We ran DFT (r2SCAN) on Mn₈Si (No. 42) and found that its cell volume per atom is 13.5 Å³ per atom.

When LaSe₂S (No. 63) is calculated with r2SCAN+rVV10, the cell volume per atom is 24.2 Å³ per atom.